| compound | symmetry | theory | remark | E$_{mix}$ (ref. Pb$_{4}$S$_{3}$Se and Sn$_{4}$S$_{3}$Se, both C2/m) [meV atom⁻¹] |
|---|---|---|---|---|
| Sn$_{2}$Pb$_{2}$S$_{3}$Se | Cm | PET-OMat-S (machine-learned potential) | doubtful: the cell and its end members may not have kept one structure | 2.875 |
| Sn$_{3}$PbS$_{3}$Se | Cm | PET-OMat-S (machine-learned potential) | doubtful: the cell and its end members may not have kept one structure | 0.673 |